First-principles data

When Th diffusion along the coincidence interface of Ir(111) with TiN(001) (16:11 coincidence cell, rotation angle 4.3°, TiN strained by 3.6% and 0.3%) is calculated with RPBE (remark: the same calculation in r2SCAN missed its lab check; an idealized interface), the energy barrier for migration along [$\bar{1}$01] of the pair formed by Th on an Ir site and an Ir vacancy is 2.83 eV and the energy barrier for migration along [1$\bar{2}$1] of the pair formed by Th on an Ir site and an Ir vacancy is 2.83 eV. We ran RPBE on Th diffusion along the coincidence interface of Ir(111) with N-terminated wurtzite AlN(000-1) (4:3 coincidence cell, rotation angle 30°, AlN strained by 1% and 1%) (remark: the same calculation in r2SCAN missed its lab check; an idealized interface) and found that its energy barrier for migration along [$\bar{1}$01] of the pair formed by Th on an Ir site and an Ir vacancy is 2.93 eV and its energy barrier for migration along [1$\bar{2}$1] of the pair formed by Th on an Ir site and an Ir vacancy is 2.93 eV.